Simulation summary

We ran ωB97M-V/SMD//B3LYP-D4 on the aqueous cleavage of the Si-O bond of Si(OH)3-OB(OH)3⁻ (a cluster model of borosilicate glass) by HF with H3PO4 (microsolvated by 3 additional H2O, c(preassociated etchant) = 1 mol/L, associative path) (remark: this method missed its lab check) and found that its G_rel of the reactant complex (RC) at 25 °C, with the infinitely separated reactants set to zero is -28.7 kJ/mol, its first transition-state free energy referenced to the reactants at infinite separation (silicon–fluorine bond formation, 25 °C) is 25.1 kJ/mol, its Gibbs free energy of the first intermediate (adduct) relative to the separated reactants at 25 °C is 5.3 kJ/mol, its second-intermediate free energy referenced to the free reactants (adduct, 25 °C) is -6.7 kJ/mol, its ΔG‡ for Si-O bond cleavage via TS3 measured from the separated reactants at 25 °C is -1.6 kJ/mol and its product-complex free energy at 25 °C, referenced to the free reactants is -24.3 kJ/mol.
We ran ωB97M-V/SMD//B3LYP-D4 on the aqueous cleavage of the Si-Si bond of SiF3-SiH2BH3⁻ (a cluster model of boron-doped silicon) by water (3 additional explicit water molecules, pure water, associative mechanism) (remark: this method missed its lab check) and found that its G_rel of the reactant complex (RC) at 25 °C, with the infinitely separated reactants set to zero is 23.3 kJ/mol, its ΔG_TS1 vs. isolated reactants (Si–O bond making plus 2 H transfers, T = 25 °C) is 66.1 kJ/mol, its free energy ΔG of the reaction intermediate referenced to infinitely separated reactants (adduct, 25 °C) is 45.5 kJ/mol, its Gibbs free energy of TS2 (Si–Si cleavage and H transfer) relative to the separated reactants at 25 °C is 144.4 kJ/mol and its product-complex free energy at 25 °C, referenced to the free reactants is -76.9 kJ/mol.
We ran r²SCAN-D4/SMD//B3LYP-D4 on the wet-etch step in which aqueous HF2⁻ breaks the Hf-O bond of the HfO2 cluster model Hf(OH)F2-OHf(OH)3 (3 extra explicit H2O, [etchant] = 1 M, incoming ligand coordinates to the metal first) (remark: this method missed its lab check; includes the metal's uptake of water; the metal may hold too few waters; forms with a further bridge, which can be much lower, were left out) and found that its G_rel of the reactant complex (RC) at 25 °C, with the infinitely separated reactants set to zero is -94.0 kJ/mol, its Gibbs free energy of the first transition state (Hf-F bond formation and H transfer) relative to the separated reactants at 25 °C is -83.6 kJ/mol, its free energy of intermediate 1 (bond not yet cleaved, new ligand other than water bound to the metal) at 25 °C with respect to the separated reactants is -158.9 kJ/mol, its free energy of the second transition state (Hf–F bond formation and hydrogen transfer) with respect to the isolated reactants at 25 °C is -124.7 kJ/mol, its ΔG(separated reactants → Int2) at 25 °C, with the bond still intact and a new ligand other than water on the metal is -192.7 kJ/mol and its ΔG‡ for Hf-O bond cleavage via TS3 measured from the separated reactants at 25 °C is -135.9 kJ/mol.
We ran ωB97M-V/C-PCM//B3LYP-D4 on Si-O scission of Si((CH2)3NH2)(OH)2-OSiH3 by H3PO4, aqueous phase, low-k or silane-monolayer cluster model (microsolvated by 3 extra waters, 1 mol/L etchant, associative route) (remark: this method missed its lab check) and found that its G_rel of the reactant complex (RC) at 25 °C, with the infinitely separated reactants set to zero is -22.8 kJ/mol, its free energy ΔG of the reaction intermediate referenced to infinitely separated reactants (adduct, 25 °C) is 5.7 kJ/mol, its G(TS2) − G(separated reactants) for Si–O bond breaking with H transfer at 25 °C is 29.1 kJ/mol and its product-complex free energy at 25 °C, referenced to the free reactants is -23.2 kJ/mol.
When the aqueous cleavage of the Si-Si bond of SiH3-SiH3 (a cluster model of silicon) by OH⁻ (6 further explicit waters, etchant at 1 mol/L, associative path) is calculated with DLPNO-CCSD(T)/CBS//B3LYP-D4 plus ωB97M-V/SMD solvation (remark: this method missed its lab check), the G_rel of the reactant complex (RC) at 25 °C, with the infinitely separated reactants set to zero is 27.9 kJ/mol, the Gibbs free energy of the first transition state (Si-O bond formation and H transfer) relative to the separated reactants at 25 °C is 53.6 kJ/mol, the Gibbs free energy of the first intermediate (adduct) relative to the separated reactants at 25 °C is 45.8 kJ/mol, the Gibbs free energy of TS2 (Si–Si bond cleavage) relative to the separated reactants at 25 °C is 49.5 kJ/mol, the G_rel of intermediate 2 after bond scission and attachment of a new group to the center (25 °C, reference: separated reactants) is 31.6 kJ/mol and the Gibbs free energy of TS3 (H transfer) relative to the separated reactants at 25 °C is 33.4 kJ/mol.
When hydrolytic cleavage of the silicon–oxygen bond of the SiO2 model compound Si(OH)3-OSi(OH)2F by H3O⁺ in aqueous acid (microsolvated by 3 extra waters, 1 mol/L etchant, associative route) is calculated with LC-ωPBE-D3(BJ)/SMD//B3LYP-D4 (remark: this method missed its lab check; probably too high, as the hydronium must stay beside the bond), the G_rel of the reactant complex (RC) at 25 °C, with the infinitely separated reactants set to zero is 38.4 kJ/mol, the Gibbs free energy of the first transition state (Si-O bond formation and H transfer) relative to the separated reactants at 25 °C is 69.0 kJ/mol, the Gibbs free energy of the first intermediate (adduct) relative to the separated reactants at 25 °C is 61.0 kJ/mol, the ΔG(TS2, 2 H transfers) vs. separated reactants at 25 °C is 87.1 kJ/mol, the second-intermediate free energy referenced to the free reactants (adduct, 25 °C) is 86.9 kJ/mol and the product-complex free energy at 25 °C, referenced to the free reactants is 55.2 kJ/mol.
When cleavage of Hf–O in Hf(OH)3–OY(OH)2(H2O) by HF and H3O⁺ (aq.), doped or mixed HfO2 cluster model (1 M pre-complexed etchant, +3 explicit H2O, new metal-ligand bond forms first) is calculated with LC-ωPBE-D3(BJ)/SMD//B3LYP-D4 (remark: this method missed its lab check; includes the metal's uptake of water; the metal may hold too few waters; forms with a further bridge, which can be much lower, were left out), the G_rel of the reactant complex (RC) at 25 °C, with the infinitely separated reactants set to zero is -211.5 kJ/mol and the product-complex free energy at 25 °C, referenced to the free reactants is -211.2 kJ/mol.
We ran LC-ωPBE-D3(BJ)/SMD//B3LYP-D4 on Si(CH3)(OH)2–OSiH3 + F⁻(aq) (Si–O cleavage, low-k OSG cluster model) (microsolvated by 2 extra waters, 1 mol/L etchant, associative route) (remark: this method missed its lab check) and found that its G_rel of the reactant complex (RC) at 25 °C, with the infinitely separated reactants set to zero is 8.5 kJ/mol, its first transition-state free energy referenced to the reactants at infinite separation (silicon–fluorine bond formation, 25 °C) is 50.0 kJ/mol, its free energy ΔG of the reaction intermediate referenced to infinitely separated reactants (adduct, 25 °C) is 34.9 kJ/mol, its Gibbs free energy of TS2 (Si–O bond cleavage) relative to the separated reactants at 25 °C is 57.7 kJ/mol and its product-complex free energy at 25 °C, referenced to the free reactants is 24.7 kJ/mol.
When HF attack in aqueous solution that breaks the Si–Si bond of the silicon model compound SiH3-SiH3 (microsolvated by 4 extra waters, 1 mol/L etchant, associative route) is calculated with r²SCAN-D4/SMD//B3LYP-D4 (remark: this method missed its lab check), the G_rel of the reactant complex (RC) at 25 °C, with the infinitely separated reactants set to zero is 28.2 kJ/mol, the ΔG_TS1 vs. isolated reactants (Si–F bond making plus 2 H transfers, T = 25 °C) is 81.0 kJ/mol, the free energy ΔG of the reaction intermediate referenced to infinitely separated reactants (adduct, 25 °C) is 75.1 kJ/mol and the product-complex free energy at 25 °C, referenced to the free reactants is -45.2 kJ/mol.
When Si–O scission (cluster: Si(CH3)(OH)2-OSi(OH)3, model for: low-k OSG, etchant: aq. H2F3⁻) (microsolvated by 3 extra waters, 1 mol/L etchant, associative route) is calculated with ωB97M-V/SMD//B3LYP-D4 (remark: this method missed its lab check), the G_rel of the reactant complex (RC) at 25 °C, with the infinitely separated reactants set to zero is -0.3 kJ/mol, the ΔG_TS1 vs. isolated reactants (Si–F bond making plus 2 H transfers, T = 25 °C) is 61.1 kJ/mol, the Gibbs free energy of the first intermediate (adduct) relative to the separated reactants at 25 °C is 50.4 kJ/mol, the second-intermediate free energy referenced to the free reactants (adduct, 25 °C) is 43.9 kJ/mol, the ΔG‡ for Si-O bond cleavage via TS3 measured from the separated reactants at 25 °C is 47.4 kJ/mol and the product-complex free energy at 25 °C, referenced to the free reactants is -8.4 kJ/mol.
When the aqueous cleavage of the Si-O bond of Si(OH)3-OC(O)CH3 (a cluster model of deposited SiO2) by OH⁻ (3 further explicit waters, etchant at 1 mol/L, associative path) is calculated with PBE0-D3(BJ)/SMD//B3LYP-D4 (remark: this method missed its lab check), the G_rel of the reactant complex (RC) at 25 °C, with the infinitely separated reactants set to zero is -23.9 kJ/mol, the ΔG_TS1 vs. isolated reactants (Si–O bond making plus 2 H transfers, T = 25 °C) is 30.8 kJ/mol, the free energy ΔG of the reaction intermediate referenced to infinitely separated reactants (adduct, 25 °C) is -27.2 kJ/mol, the Gibbs free energy of TS2 (Si–O bond cleavage) relative to the separated reactants at 25 °C is -22.2 kJ/mol and the product-complex free energy at 25 °C, referenced to the free reactants is -72.9 kJ/mol.
We ran ωB97M-V/SMD//B3LYP-D4 on the wet-etch step in which aqueous HF2⁻ breaks the Si-Ge bond of the SiGe cluster model Si(GeH3)(OH)2-GeH3 (microsolvated by 2 extra waters, 1 mol/L etchant, associative route) (remark: this method missed its lab check) and found that its G_rel of the reactant complex (RC) at 25 °C, with the infinitely separated reactants set to zero is 15.5 kJ/mol, its first transition-state free energy referenced to the reactants at infinite separation (silicon–fluorine bond formation, 25 °C) is 46.6 kJ/mol, its Gibbs free energy of the first intermediate (adduct) relative to the separated reactants at 25 °C is 28.1 kJ/mol, its Gibbs free energy of TS2 (Si–Ge bond cleavage) relative to the separated reactants at 25 °C is 35.8 kJ/mol, its G_rel of intermediate 2 after bond scission and attachment of a new group to the center (25 °C, reference: separated reactants) is 12.0 kJ/mol and its free energy of the third transition state (3 hydrogen transfers) relative to the isolated reactants at 25 °C is 22.7 kJ/mol.